- monoclinic AlGaNb2O8 in Cm, under uniaxial strain of +1% in the [001] direction: GLLB-SC (remark: doubtful) effective mass of electrons 1.65 mₑ
- orthorhombic Pt6InGe in Fmmm: LAK (remark: doubtful: it includes the strain energy of another functional's geometry) E_form -0.2 eV per atom
- orthorhombic BaYAgSe3 in Cmcm: EV93 computed direct band gap 1.919 eV
- CaIn2Sb in P4/mmm, at 3 GPa: PET-OMat-S (machine-learned potential) V/N 26 A^3/atom
- SnGeSi2O8 in Pm: MACE-MPA-0 (machine-learned potential) V/N 10 A^3/atom
- trigonal Au3InBi in P3m1, +1% biaxial strain parallel to (0001): r2SCAN meta-GGA strain perpendicular to the (0001) plane -1.168 %
- ScSnIO6 in P312: WC effective mass of electrons 0.72 mₑ
- monoclinic NbSnTeS2Se in Cm: rVV10 near-Fermi-level density of states (DOS, window half-width ≈ 0.4 eV) 0.383 states/eV per atom
- monoclinic LuTaSe4 in P2/c, +3.6% shear, axes [001] and [010]: HSE06 hybrid DFT computed direct band gap 1.265 eV, hole effective mass m_h* harmonically averaged over directions 0.337 mₑ
- trigonal Bi2CN2O2 in P-3m1: DFT-LDA Θ_D (elastic) 254.0 K
- monoclinic Zr2VS4Te2 in Cm: r2SCAN+SOC net spin moment 0.2 μ_B/atom
- orthorhombic Ba3ZrTi2O9 in Amm2, at 3 gigapascals: DFT (PBEsol) (remark: doubtful) hole effective mass m_h* harmonically averaged over directions 1.329 mₑ
- rhombohedral Hg3Be2Te5 in R-3m: r2SCAN meta-GGA (remark: doubtful: the k-mesh, or the interpolation on it, may be too coarse) near-Fermi-level density of states (DOS, window half-width ≈ 0.2 eV) 0.526 states/eV per atom
- monoclinic ZnSiPBi in Cc: r2SCAN meta-GGA hole effective mass m_h* harmonically averaged over directions 0.144 mₑ, Voigt–Reuss–Hill shear modulus 39.20 GPa, Hill-averaged Young's modulus 98.05 GPa, Poisson's ratio (Voigt–Reuss–Hill average) 0.251, longitudinal acoustic velocity (polycrystalline average) 4.509 km s⁻¹
- BaEuCu2Se2F2 in P4mm, -1% biaxial strain in the (001) plane: DFT (PBEsol) strain perpendicular to the (001) plane 1.231 %
- Fe5Si in P-62m, +0.5% biaxial strain in the (0001) plane: MACE-MPA-0 (machine-learned potential) ΔE vs. the undeformed cell 0.525 meV per atom, mean in-plane stress σ_∥ (positive = tensile) 1.479 GPa
- fcc Ni, +0.5% biaxial strain parallel to (110): LDA (VWN) net spin moment 0.6 μ_B/atom; vs expt.: unstrained Ni (fcc, Fm-3m): saturation moment per atom = 0.6 μB
- tetragonal CuAlBr4 in I-4: AM05 effective mass of electrons 0.41 mₑ
- TiCoNi2Ge2 in P4mm: HSE06 hybrid DFT (remark: doubtful) second-order elastic constant C11 -77.14 GPa, second-order elastic constant C12 331.1 GPa, second-order elastic constant C13 102.6 GPa, second-order elastic constant C33 267.7 GPa, second-order elastic constant C44 48.51 GPa
- tetragonal ZrMn2Pd9 in P4/mmm: OFR2 net spin moment 0.7 μ_B/atom
- hexagonal Zr6NiIn2 in P-62m: SevenNet-l3i5 (machine-learned potential) Voigt–Reuss–Hill shear modulus 23.50 GPa, Hill-averaged Young's modulus 65.05 GPa, second-order elastic constant C11 122.4 GPa, second-order elastic constant C12 83.89 GPa, second-order elastic constant C13 79.38 GPa, second-order elastic constant C33 115.0 GPa
- Cr7Sn in Pm-3: DFT (PBEsol) (remark: doubtful: two programs disagree under PBEsol) extinction coefficient κ (λ = 589 nm) 4.545
- Ba4SbAsBr2 in I-4m2: DFT-LDA effective mass of electrons 0.28 mₑ
- trigonal CoCl2 in P-3m1: DFT-LDA maximum spin magnetic moment on a single atom 2.377 μ_B, relative total energy (R-3m phase taken as zero) -0.72 meV per atom; vs expt.: CoCl2 (rhombohedral, R-3m): ordered moment = 3.1 μB (for Co, neutron diffraction)